First-principles data

* monoclinic MnCu2O5 (manganese copper oxide) (C2/m, monoclinic), neutral vacancy on the copper sublattice (VCu) (4-fold site), supercell of 32 atoms: hybrid DFT (HSE06) density of states within about 0.4 eV of the Fermi level 0.082 states/eV per atom, spin polarisation near the Fermi level -58.89 %, net spin moment of the cell 7 μB, largest spin moment on one atom 0.854 μB
* tetragonal Rh-Ni compound Rh3Ni (I4/mmm, tetragonal), (100) surface plane, 7.4 Å thick film: DFT-PBEsol net magnetic moment 0.00 μB/atom
* orthorhombic GeS2 (germanium(IV) sulfide) (Fdd2, orthorhombic), (010) surface plane, 15.0 Å thick film: hybrid DFT (HSE06) theoretical band gap 2.73 eV; vs experiment: bulk GeS2 (phase not stated): band gap = 3.4 eV
* LaCu2SnSb (lanthanum copper tin antimonide), (110) surface slab, film thickness ca. 9 Å, Miller indices {100} in the underlying tetragonal lattice, Zn substitution at the outermost Cu positions: DFT-PBEsol density of states within about 0.2 eV of the Fermi level 0.283 states/eV per atom
* monoclinic Zr2Ti3V3N4 (zirconium titanium vanadium nitride) (Pm, monoclinic), nitrogen-site carbon (C_{N}) (next to 2 Ti and 4 V), site fraction 1/8: HSE12 density of states within about 0.4 eV of the Fermi level 0.317 states/eV per atom
* Ni3Sn-type Ni3In, (10-10) surface plane, 13.7 Å thick film: DFT (r2SCAN) (remark: doubtful: it includes the strain energy of another functional's geometry) surface energy 1.39 J/m2
* rhombohedral CdZn4Se2Te3 (R3m, rhombohedral), (11-20) surface plane, 6.3 Å thick film: hybrid DFT (HSE06) mean distance to the nearest neighbour 2.537 Å, distance between the film's outermost nuclei 5.087 Å, shortest distance between two atoms 2.399 Å
* tetragonal Fe-Co compound Fe2Co (I4/mmm, tetragonal), (110) surface plane, 4.0 Å thick film: HSE12s (remark: doubtful: the cells may be in different spin or electronic states, so their differences needn't come from the stated change) density of states within about 0.2 eV of the Fermi level 0.446 states/eV per atom, spin polarisation near the Fermi level -32.00 %, largest spin moment on one atom 3.419 μB
* monoclinic SrAgSbSe3 (P21/m, monoclinic): MS1 formation energy -0.80 eV/atom
* tetragonal Sc-Rh-Au compound ScRhAu2 (P4/mmm, tetragonal), scandium-site zirconium (ZrSc), site fraction 1/8: DFT (r2SCAN) substitution energy 0.74 eV
* monoclinic Si4C (C2, monoclinic), neutral vacancy on the carbon sublattice (VC), supercell of 40 atoms: hybrid DFT (HSE06) theoretical widest gap near the Fermi level 0.346 eV, theoretical gap between filled and empty levels 0.346 eV; vs experiment: Si0.8C0.2 (alloy, amorphous): band gap = 2.0 eV (film, plasma-deposited from SiH4 and C2H4)
* orthorhombic RbBa2TaO5 (rubidium barium tantalum oxide) (Immm, orthorhombic): DFT (r2SCAN) volume 17.8 Å³/atom
* cubic Cs2MnBr6 (cesium manganese bromide) (Fm-3m, cubic), (110) surface plane, 11.2 Å thick film: hybrid DFT (HSE06) theoretical band gap 1.22 eV
* Ba2SeTe (R-3m), (11-20) surface, 4.8 Å film: hybrid DFT (HSE06) mean distance to the nearest neighbour 3.127 Å, distance between the film's outermost nuclei 2.686 Å, shortest distance between two atoms 3.062 Å
* rhombohedral Pt-Ag compound Pt3Ag (R-3m, rhombohedral), (11-20) surface plane, 6.9 Å thick film: DFT-PBEsol density of states within about 0.2 eV of the Fermi level 1.386 states/eV per atom
* monoclinic Mg-Pt compound Mg5Pt2 (C2/c, monoclinic): SevenNet-l3i5 (machine-learned potential) (remark: without LO-TO splitting) highest zone-center phonon frequency 289 cm-1
* orthorhombic Y2AgSe (yttrium silver selenide) (Cmcm, orthorhombic): DFT-PBEsol formation energy -1.10 eV/atom
* Ti-Ru-Fe compound Ti6RuFe, (100) surface slab, film thickness ca. 11 Å, Miller indices {110} in the underlying tetragonal lattice, Ni substitution at the outermost Fe positions: DFT (r2SCAN) work function 4.17 eV
* cubic Sr-Ag-Bi compound SrAgBi (F-43m, cubic), (110) surface plane, 12.5 Å thick film: optB88-vdW (remark: doubtful: it includes the strain energy of another functional's geometry) surface energy 0.66 J/m2
* Ta2NbWRu2 (Cmmm): AM05 density of states within about 0.4 eV of the Fermi level 0.762 states/eV per atom
* trigonal Hg3Zn5S5Se3 (P3m1, trigonal), neutral vacancy on the selenium sublattice (VSe) (next to 4 Zn), supercell of 48 atoms: hybrid DFT (HSE06) theoretical widest gap near the Fermi level 0.859 eV, theoretical gap between filled and empty levels 0.859 eV
* trigonal ordered Hf0.8Zr0.2S2 (P-3m1, trigonal), hafnium-site tin (SnHf) (site 2 of 2), site fraction 1/12: r2SCAN+D3(BJ) theoretical widest gap near the Fermi level 0.763 eV, theoretical gap between filled and empty levels 0.763 eV
* rhombohedral Nb-Mn-Pt compound Nb2Mn3Pt (R-3m, rhombohedral), platinum-site palladium (PdPt), site fraction 1/4: SevenNet-0 (machine-learned potential) substitution energy 0.78 eV
* tetragonal MgGeAs2 (magnesium germanium diarsenide) (I-42d, tetragonal), magnesium-site titanium (TiMg), site fraction 1/8: evGW@r2SCAN theoretical gap between filled and empty levels 0.392 eV
* tetragonal Ir-Pt compound Ir8Pt (I4/mmm, tetragonal), (101) surface plane, 13.9 Å thick film: HSE03 work function 5.28 eV
* HfZrO4 (I41/a): SevenNet-l3i5 (machine-learned potential) energy of mixing from HfO2 and ZrO2 in the P42/nmc structure 0.644 meV/atom
* anti-K2NiF4-type Ca4Bi2O, neutral vacancy on the calcium sublattice (VCa) (10-fold site), pure-element reservoirs, 35-atom supercell: DFT (r2SCAN) formation energy 3.88 eV
* Zr2O (zirconium oxide), (010) surface slab, thickness: approx. 8 Å: HISS (remark: doubtful: this k-mesh is coarse for a metal) work function 3.79 eV
* AgCu2Al (Pmmn): r2SCAN-L density of states within about 0.2 eV of the Fermi level 0.330 states/eV per atom
* tetragonal Co-Pt-Ni-Al compound CoPtNi2Al2 (P4mm, tetragonal), (110) surface plane, 4.0 Å thick film: DFT-PBEsol theoretical band gap 0.00 eV
* AlTaSeS3 (C2/m): rev-vdW-DF2 volume 20.9 Å³/atom
* CaVAs2O8 (C2/m), (100) surface, 8.0 Å film: HSEsol ionization energy 7.96 eV